{"compound": "Sr-Ag-Sn compound SrAg₂Sn₂", "space_group": "I4/mmm", "system": "(103) surface plane", "method": "r²SCAN+rVV10", "work function Φ [eV]": 3.91}
{"compound": "Ti₅Ge₂Si₂", "space_group": "Cmce", "system": "(100) surface plane", "method": "r²SCAN", "work function Φ [eV]": 4.97}
{"compound": "ZrTiAl", "space_group": "P63/mmc", "system": "(10-13) surface", "method": "r²SCAN", "work function Φ [eV]": 3.78}
{"compound": "yttrium indium nitride (Y₇In₃N₂)", "space_group": "Cmmm", "system": "(010) surface plane", "method": "r²SCAN", "work function Φ [eV]": 3.20}